DFT results

Within HISS, the Mg3RhAl3Si2 (10-10) surface (space group P-62m, No. 189) (d_slab = 5.8 Å) is found to have a computed VBM–CBM gap of 0.00 eV.

Within DFT (r2SCAN), the YPd3Au4 (100) surface (space group Immm, No. 71) (d_slab = 4.0 Å) is found to have an average distance from each atom to its closest neighbor of 2.744 Å, a vertical distance between the film's topmost and bottommost nuclei of 2.289 Å and a shortest interatomic distance of 2.711 Å.

Ca2ZnCdAs2 (space group P2/m) was studied in DFT (PBEsol), where its directionally averaged hole effective mass (harmonic mean) equals 0.547 mₑ.

Within DFT (r2SCAN), Ir_Ca (10-fold site) in Ca3SiO (space group Imma, No. 74) (substituted fraction x = 1/18) is found to have a unit cell dimension a of 6.558 Å, a b-axis lattice constant of 9.363 Å, a lattice parameter c of 6.577 Å, an average bond length at the dopant site (2 nearest neighbors) of 2.196 Å and a relative variation of the volume per atom of -2.653 %.

Si_N (site 2 of 3) in Al4N3P (space group Pm, No. 6) (substituted fraction x = 1/12) was studied in DFT (PBEsol), where its net μ_spin per cell equals 1 μB and its maximum local spin moment equals 0.167 μB.

Within PET-OMat-S (machine-learned potential), CsPbBiCl6 (space group P312, No. 149) is found to have an average volume per atom of 40.6 Å^3/atom.

RhCo4 (space group I4/mmm) was studied in hybrid DFT (HSE06), where its total magnetic moment per atom equals 1.73 Bohr magnetons per atom.

Within HISS, Zr_Y (10-fold site) in Y2NiGe6 (space group Pm, No. 6) (substituted fraction x = 1/8) is found to have an average DOS within approximately ±0.4 eV of the Fermi level of 0.192 states/eV per atom.

Ta2Nb3Au (space group Cmmm) was studied in MS-PBEl, where its computed VBM–CBM gap equals 0.00 eV.

Within DFT (PBEsol), SnGeSeTe (space group Cc, No. 9) is found to have a shortest interatomic distance of 2.588 Å.

the Ca2RhZn3 (10-10) surface (space group P6_3/mmc, No. 194) (d_slab = 9.2 Å) was studied in DFT (r2SCAN), where its average DOS within approximately ±0.2 eV of the Fermi level equals 0.513 states/eV per atom.

Within hybrid DFT (HSE06), the (100) surface of CaZnPtGe2 (space group I-4m2) (4.2 Å film) (remark: doubtful) is found to have an average DOS within approximately ±0.2 eV of the Fermi level of 0.274 states/eV per atom.

Within EV93, Al5In3Se8 (space group Cm, No. 8) is found to have a computed VBM–CBM gap of 1.56 eV.

Neutral V_K (12-fold site) in K3NiO2 (space group P4_2/mnm, No. 136) (24-atom supercell) was studied in DFT (r2SCAN), where its net μ_spin per cell equals 5 μB and its maximum local spin moment equals 1.071 μB.

Within DFT (r2SCAN), the (100) surface of In2STe2 (space group Imm2) (4.4 Å film) is found to have an ionization energy of 5.78 eV.

The (10-10) surface of Ag3AuSe2 (space group R32) (6.3 Å film) was studied in DFT (r2SCAN), where its conduction band minimum below the vacuum level equals 4.31 eV.

Within DFT (r2SCAN), Ca_Hf in OII-hafnium oxide (substituted fraction x = 1/16) is found to have a net μ_spin per cell of 2 μB and a maximum local spin moment of 0.445 μB.

WCuAl (space group P3_112, No. 151) was studied in hybrid DFT (HSE06), where its average DOS within approximately ±0.2 eV of the Fermi level equals 0.354 states/eV per atom.

Within hybrid DFT (HSE06), Pd4Sn (space group Fdd2, No. 43) (remark: doubtful: it includes the strain energy of another functional's geometry) is found to have a heat of formation of -0.52 eV/atom.

Within DFT (r2SCAN), the Ba2Pt6GeAs (11-20) surface (space group R-3m, No. 166) (d_slab = 13.4 Å) is found to have a work function Φ of 4.22 eV.

Within DFT (PBEsol), YZrBi (space group I4/mmm, No. 139) is found to have an elastic stiffness constant C33 of 154.9 GPa, an elastic stiffness constant C44 of 39.79 GPa, a Voigt-Reuss-Hill Poisson ratio ν_VRH of 0.289, a longitudinal wave speed cL in a polycrystal of 3.969 km s⁻¹, a transverse sound velocity vt of the polycrystalline aggregate of 2.161 km s⁻¹ and a Debye temperature ΘD from the average sound velocity of 243.7 K.

Within hybrid DFT (HSE06), ZrTi3Mn2 (space group P4/mmm, No. 123) is found to have an average DOS within approximately ±0.4 eV of the Fermi level of 0.607 states/eV per atom, a GH of 67.21 GPa, an isotropic Young's modulus in the Voigt–Reuss–Hill (VRH) scheme of 174.5 GPa, an elastic stiffness constant C11 of 299.0 GPa, an elastic stiffness constant C12 of 80.08 GPa and an elastic stiffness constant C13 of 83.49 GPa.

the Fe5Al4Si (110) surface (space group P4/mmm, No. 123) (d_slab = 4.0 Å) was studied in vdW-DF2, where its computed VBM–CBM gap equals 0.00 eV.

A 2D sheet of PtOF2 was studied in DFT (PBEsol), where its conduction band minimum below the vacuum level equals 8.13 eV.